r2SCAN+rVV10 gives TaCl₅ adsorbate on a hydroxylated monoclinic HfO₂(001) surface with a bridging OH coverage of 7.6 per nm² (intact molecule, surface coverage 0.95 nm^-2) a distortion energy of the surface on adsorption of 2.37 eV, an E_def(adsorbate) of 3.83 eV, an interaction energy of adsorbate and substrate frozen in their adsorbed geometries of -8.49 eV, an adsorption energy contribution from nonlocal vdW correlation of -0.73 eV, a change in zero-point vibrational energy on adsorption of 0.03 eV and a maximum harmonic frequency of the adsorbate of 381 1/cm.